DFT results

compound	system	theory	remark	result
an N vacancy with added H near the interface of Al2O3 on GaN(0001)	4.1 Å into the GaN from interface 1, the Ga face, (0001), of GaN against Al2O3	HISS	one site in one model; a metastable level in HSE06; the same calculation in HSE06 missed its lab check	(+1/0) charge transition level above the VBM of GaN 2.45 eV
H_i near the SiO2/GaN interfaces (polar faces of GaN)	1.5 Å into the amorphous SiO2 from interface 1, the Ga face, (0001), of GaN against SiO2, bonded to 1 O at charge +1, bonded to 1 Ga at charge -1	TASK	one site in one model; the same calculation in HSE06 missed its lab check	(+1/-1) charge transition level above the VBM of GaN 1.86 eV